DFT results

formula; space group; case; theory; remark; result
SrZnIn3; Fmm2; -; vdW-DF3-opt1; -; density of states within about 0.4 eV of the Fermi level 0.313 states/eV per atom
Co1 Ni7; Fm-3m, No. 225; Pt_Ni center (next to 12 Ni), sublattice concentration 1/28; DFT-PBEsol; -; "density of states within about 0.4 eV of the Fermi level 1.384 states/eV per atom; spin polarisation near the Fermi level -71.71 %; net spin moment of the cell 25.09 μB; largest spin moment on one atom 1.840 μB"
La2 Pt2 Y3; P-1, No. 2; -; OFR2; -; theoretical band gap 0.00 eV
Nb6 Pt1 W1; I4/mmm, No. 139; v_Nb[0] center (14-fold site), 32-atom cell, μi = μi(pure element); r2SCAN+SOC; -; formation energy 3.31 eV
RbNa2SbO4; I-42m; -; MS-PBEl; -; theoretical smallest direct gap 3.388 eV
Al3 Ru2; I4/mmm, No. 139; Li_Ru center, Li doping level: 5.56%; DFT-HSE06; -; density of states within about 0.4 eV of the Fermi level 0.193 states/eV per atom
Cd3 Cu6 Mg1 Si2; P3m1, No. 156; -; DFT-r2SCAN; -; energy of mixing from Mg2Cu3Si and Cd2Cu3Si in the P63/mmc structure -5.822 meV/atom
Ag2CO3; P21/m; Ni substituting for Ag, 1 in 12; DFT (LDA); doubtful; "net spin moment of the cell 0.000 μB; largest spin moment on one atom 0.000 μB"